SnSi2O6 [C222], on the lattice of GeSi2O6 by r²SCAN -> calculated bandgap 3.9 eV